crystal & case & method & remark & result \\
\hline
polar orthorhombic (Pca21) ZrO2 with Ca on 3.12% of the cation sites and compensating vacancies on 1.56% of the O sites & (001) film at -2% biaxial strain, one quasi-random Zr31CaO63 cell, single domain, axis 1 the long one and 3 along the polarization as counted from fluorite & r2SCAN meta-GGA & not checked against measurements; functionals disagree widely & effective thin-film piezoelectric coefficient d33,f (substrate-clamped, along the surface normal) -1.54 pm/V \\
dimerized Si(100)-(2×1) with one terminal Si-Cl bond per dimer atom & etch step (*Si)2(*SiCl)SiCl + HF(g) → (*Si)2(*SiCl)SiF + HCl(g) (HF replacing Cl), cell area 1.18 nm² & HSE06-D3(BJ)//r²SCAN+rVV10 & not checked against measurements & E_ads = E(surface + reactant) − E(surface) − E(reactant) -0.12 eV; overall reaction energy (isolated reactants to isolated products) -0.02 eV; E(adsorbed products) − E(separated reactants) -0.21 eV; desorption energy of the gas-phase product 0.19 eV \\
OH-terminated amorphous TiO₂ (4.1 OH nm⁻²) & reaction Ru(tmm)(CO)3 → Ru(tmm)(CO)2* + CO (Ru(tmm)(CO)3 = tricarbonyl(trimethylenemethane)ruthenium) at a full inhibitor layer of acetylacetone (enol) (bound by Hacac + OH* → C5H7O2* + H2O; 2.0 per nm²), less one molecule per cell,, 1.46 nm² slab cell, gas phase at 10 Pa & transition-state theory on optB88-vdW//r²SCAN+rVV10 & not checked against measurements; one patch of a glass that a learned potential made; with estimated vibrations & Arrhenius desorption energy E_des of the gaseous product, T = 250 °C 0.30 eV; decadic logarithm of the rate constant for release of the gaseous product from the surface in s⁻¹ at 250 °C 11.4 \\
adlayer of CN on the Si-terminated (10-12) surface of TaSi₂ & supercell area of 1.53 nm² & rev-vdW-DF2 & the surface itself rearranges; may be far too high, as forms that rebuild the surface were set aside & work function at a coverage of 11.8 per nm² 7.89 eV; adsorbate Bader charge, averaged over the adlayer, at 11.8 adsorbates/nm² -1.43 e \\